Calculated properties

| formula | space group | functional | result |
|---|---|---|---|
| ZrTi2Pt9 | P4/mmm | DFT (r2SCAN) | Ti NQCC (absolute value) 0.757 MHz; highest nuclear quadrupole resonance frequency of titanium 0.162 MHz |
| orthorhombic NaIn(TeO3)2 | Pbca, No. 61 | hybrid DFT (HSE06) | calculated band gap 4.3 eV |
| hexagonal LaAl3 | P6_3/mmc, No. 194 | DFT (r2SCAN) | average volume of lanthanum atoms by Bader partitioning 23.7 Å³; average volume of aluminum atoms by Bader partitioning 20.2 Å³ |
| tetragonal Y2MgPt4Al3 | P-4m2, No. 115 | DFT (r2SCAN) | free-carrier plasma energy without interband screening 4.41 eV; lowest principal unscreened plasma frequency 3.68 eV; lowest volume plasmon energy Ep 15.30 eV; LSPR quality factor −ε′/ε″ (λ = 633 nm) 0.54; solar absorptance αs (opaque) 37 %; T_vis of a 10 nm film 38 % |
| Ba4Pt3 | I-43d | DFT (r2SCAN) | zz component of the Ba electric-field-gradient tensor in its principal axis system -3.31 ×10²¹ V/m²; EFG asymmetry (Ba) 0.00; Ba NQCC (absolute value) 18.9 MHz; highest nuclear quadrupole resonance frequency of barium 9.45 MHz |
| orthorhombic RbErZnS3 | Cmcm, No. 63 | r2SCAN+rVV10 | Zn NQCC (absolute value) 13.4 MHz; highest nuclear quadrupole resonance frequency of zinc 4.01 MHz |
| hexagonal Ca3PtAl3Ge2 | P-62m, No. 189 | DFT (r2SCAN) | free-carrier plasma energy without interband screening 3.31 eV; lowest principal unscreened plasma frequency 2.90 eV; lowest volume plasmon energy Ep 14.22 eV; solar absorptance αs (opaque) 50 %; T_vis of a 10 nm film 21 %; spectral extent of optical hyperbolicity 0.00 eV |
| Sr6GeO8 | Fm-3m | DFT (r2SCAN) | VB1–VB2 splitting 0.00 eV |
| monoclinic LiBaInO3 | P2_1/m, No. 11 | r2SCAN shifted to the HSE06 gap | long-wavelength refractive index 1.92; clamped-ion dielectric permittivity ε(∞) 3.67; optical constant n at 589 nm 1.96; long-wavelength refractive-index anisotropy 0.035; birefringence at 589 nm 0.037; Abbe number (νd) 33 |
| tetragonal Sc4TiGa5 | P4/mmm, No. 123 | DFT (r2SCAN) | Fermi-level DOS projected onto Sc 3d orbitals (per eV per Sc atom) 0.48; Fermi-level DOS projected onto Ti 3d orbitals (per eV per Ti atom) 0.61; Fermi-level DOS projected onto Ga 4s orbitals (per eV per Ga atom) 0.036; Fermi-level DOS projected onto Ga 4p orbitals (per eV per Ga atom) 0.11 |
| Y3GeTe2 | C2/c | r2SCAN+rVV10 | lightness in the CIE L*a*b* color space 65; CIE a* -2; b* coordinate in CIELAB colour space -1; CIELAB chroma C* 2 |
| tetragonal Y4Rh3Ir | P4/mmm, No. 123 | DFT (r2SCAN) | number of electrons in occupied 4d states per Y atom 2.0; yttrium 4d band centre (filled states only, Fermi level at zero) -2.62 eV; number of electrons in occupied 4d states per Rh atom 8.4; rhodium 4d band centre (filled states only, Fermi level at zero) -2.42 eV; number of electrons in occupied 5d states per Ir atom 8.1; iridium 5d band centre (filled states only, Fermi level at zero) -2.64 eV |